GaBeCuSe3 in Cc, monoclinic, (13-3) face by r²SCAN → surface energy per unit area 0.45 J m-2
LuInO3 in P63cm by r²SCAN → net magnetization 0.00 μ_B/atom
Ti5MgN6 in C2/m, monoclinic by r²SCAN → density ρ 5.07 g/cc, energy above the convex hull of competing phases -8 meV/atom, cohesive energy (E_coh) 6.32 eV/atom, electronic DOS g(E_F) 0.34 per eV per atom
MgGeP2 in I-42d, temperature: 600, bands: hse06, doping: 19 by r2SCAN's bands fitted to HSE06's (with spin-orbit coupling) → E_g used (HSE06+SOC, < 0 for band overlap) 2.10 eV
GaCoTi in P-62m, hexagonal by r²SCAN → density ρ 7.27 g/cc, energy above the convex hull of competing phases 47 meV/atom, cohesive energy (E_coh) 4.55 eV/atom, electronic DOS g(E_F) 0.51 per eV per atom
Sn3Ba7O2 in Cmmm, orthorhombic, (010) face by r²SCAN → surface energy per unit area 0.28 J m-2
Fe4NdSb12 in Im-3, cubic by r²SCAN (remark: 4f moments left out) → net magnetization 0.00 μ_B/atom
V2Cu3O8 in P-1, triclinic by PBE0 (remark: the magnetic order is undecided) → maximum on-site magnetic moment 0.75 μ_B, saturation magnetisation μ_0M_s 0.00 T